Computed values

the [Sc(C2H5O7P2)(H2O)4] species in an aqueous medium (pentagonal bipyramidal, singlet, ligand bound by 3 phosphoryl O, protonated at alcohol O and phosphoryl O; ligand, in any protonation state: 1-hydroxyethane-1,1-diphosphonate) was studied in B3LYP-D4/C-PCM with 12 explicit outer waters, where its mean scandium–phosphoryl oxygen bond length equals 2.177 Å, its mean Sc–O(water) bond distance equals 2.209 Å, its nHB donated to outer-shell waters equals 7 and its count of accepted hydrogen bonds from outer-sphere water equals 8.